DFT results

Formula, Space group, Theory, Result
Bi2AcLi2Na, P-3m1, PBEsol, shear modulus (Hill average) 28.08 GPa; Young's modulus (Hill average) 66.92 GPa; elastic constant C11 77.64 GPa; elastic constant C12 15.10 GPa; elastic constant C13 18.88 GPa
Al2ScLaO6, P-3m1, MACE-MPA-0 (machine-learned potential), lowest optical phonon at the zone centre (negative if imaginary) 105.9 cm⁻¹